HfC (hafnium(IV) carbide) (Fm3̄m), Ca dissolved, rich limits set by the pure elements or spontaneous vacancies, ignoring other compounds / r²SCAN (remark: this method missed its lab check; this route is in doubt) / activation energy for Hf-vacancy-mediated diffusion at equilibrium under Hf-rich conditions, referenced to the most stable site 11.89 eV / activation energy for Hf-vacancy-mediated diffusion at equilibrium under C-rich conditions, referenced to the most stable site 10.45 eV